With one-shot HSE06 on r2SCAN+rVV10 orbitals and geometries, we obtain for a self-supporting (101)-cut sheet of tetragonal anatase (I41/amd) TiO2 made up of 6 layers of cations (2×1 cell, bare, 2 Al_Ti + 1 V_O per 39 Å² cell, dopants in the second cation layer) (remark: not checked against measurements; one-shot gaps come out too wide in this compound; the k-mesh can miss a band edge) a surface electron affinity on the side of the slab closer to the dopants of 4.31 eV, an EEA at the face opposite the dopant side of 4.18 eV and a computed energy band gap (counting any surface states) of 4.2 eV.

With one-shot HSE06 on r2SCAN+rVV10 orbitals and geometries, we obtain for a free-standing (011) film of 8 cation layers cut from monoclinic (P21/c) HfO2 (with 3 × (O added as a peroxide) on each face per 37 Å² cell) (remark: not checked against measurements; the k-mesh can miss a band edge) a mean electron affinity χ of the two faces, referenced to the bulk conduction band minimum of 3.46 eV.

Calculations on a free-standing (110) slab of zinc blende (F-43m) ZnO, 10 cation layers thick (2×2 slab with H2O adsorbed on both sides, 6 per 58 Å² on each, indexed to a 4.5 × 4.5 × 4.5 Å cell) with one-shot HSE06 on r2SCAN+rVV10 orbitals and geometries (remark: not checked against measurements; sensitive to the arrangement of H; the k-mesh can miss a band edge) yield a mean electron affinity χ of the two faces, referenced to the bulk conduction band minimum of 3.79 eV.

With HSE06 on r2SCAN+rVV10 geometries, we obtain for the 2-cation-layer free-standing (110) slab of α-PbO2-structured GeO2 (Pbcn) (indexed with a = 4.3 Å, b = 5.3 Å, c = 4.8 Å, no adsorbates) (remark: not checked against measurements; the k-mesh can miss a band edge) a mean electron affinity χ of the two faces, referenced to the bulk conduction band minimum of 5.15 eV.

Calculations on a vacuum-separated Hf0.5Zr0.5O2 (-111) slab containing 3 cation layers and constructed from the monoclinic structure (space group P21/c) (layer-by-layer Hf/Zr alternation, 4 O per surface exchanged for F (2 F per O) in a 44 Å² cell) with HSE06 on r2SCAN+rVV10 geometries (remark: not checked against measurements; the k-mesh can miss a band edge) yield an electron affinity (EA) from the bulk conduction band minimum, higher-vacuum-level face of 5.10 eV and an electron affinity (EA) based on the bulk conduction band edge, on the side where the vacuum level is lower of 5.07 eV.

With r2SCAN+rVV10, we obtain for a polar o-phase (Pca21) ZrO2 (111) film with 5 layers of metal ions and vacuum on both sides (polar axis: c, substitution: 3 O → 2 N, substitutions per face per cell: 1, cell area: 46 Å²) (remark: not checked against measurements; the k-mesh can miss a band edge) a bulk-based EA of the positively polarized surface of 1.60 eV.